Computed values

When HgSb2 (space group P-3m1) is calculated with r²SCAN+rVV10, from the optical spectrum, the plasma energy of the free electrons is 5.80 eV.